Calculated properties

RPBE gives KNaBi8O12I2 [Immm, No. 71] (remark: doubtful: it includes the strain energy of another functional's geometry) a heat of formation of -0.87 eV per atom.

PBE gives titanium vanadium oxide (TiVO4) [P21/m, No. 11] (remark: doubtful: it includes the strain energy of another functional's geometry) a heat of formation of -2.68 eV per atom.

PBEsol+D3(BJ) gives a sheet of InGa5Te6 [Cm] (1 layer) (remark: doubtful: it includes the strain energy of another functional's geometry) a heat of formation of -0.11 eV per atom.

LDA gives niobium tungsten hafnium oxide (NbWHf2O8) [Pm, No. 6] a heat of formation of -3.19 eV per atom.